{"formula": "Ag4CaP2", "sg": "P4_2/mnm, #136", "xc": "HSE06", "theoretical electronic band gap [eV]": 0.00}
{"formula": "(11-20)-oriented RhCoF6 surface", "sg": "R-3, #148", "case": "12.4 Å film", "xc": "r2SCAN", "remark": "doubtful: the gap is so narrow that the bands may be crossed or inverted", "theoretical electronic band gap [eV]": 0.10}
{"formula": "Ag2Pt", "sg": "P2/m, #10", "xc": "WC", "theoretical electronic band gap [eV]": 0.00}
{"formula": "tetragonal scheelite VBiO4", "xc": "HISS", "theoretical electronic band gap [eV]": 3.78}